Within GGA-PBEsol, LaYMo2N6 (Pm) (remark: doubtful) is found to have a static dielectric constant of 25.5. Within r2SCAN+D3(BJ)-ATM, greenockite (CdS) (uniaxial [0001] strain of -2%) is found to have a static dielectric constant of 8.7. In the lab, unstrained CdS (wurtzite, P63mc) shows a static permittivity of 10 (300 K).